Calculated properties

[r2SCAN on HSE06 geometries] monoclinic HfO2 (P21/c), Y on Hf's site next to interstitial H, charge -1, spin 1/2, about C1 symmetry, nucleus: Hf with 7 O at 2.04 to 2.26 Å, 5.64 Å from the atom with the most spin (remark: this charge is never the stable one): site spin magnetisation (Voronoi-cell integration) = 0.011 electrons
[r2SCAN on HSE06 geometries] c-elemental silicon, Sn–Cr complex (Sn_Si–Crᵢ), charge +1, spin 5/2, about C2v symmetry, nucleus: Si with 4 Si at 2.35 to 2.42 Å and 1 Cr at 2.74 Å, 2.74 Å from the atom with the most spin: site spin magnetisation (Voronoi-cell integration) = 0.059 electrons
[HSE06] 3C-SiC (F-43m), Fe on Si's site, 3C polytype, charge -1, spin 5/2, about Td symmetry, nucleus: Si with 4 C at 1.88 to 1.89 Å, 4.35 Å from the atom with the most spin, mean of 6 alike: site spin magnetisation (Voronoi-cell integration) = 0.000 electrons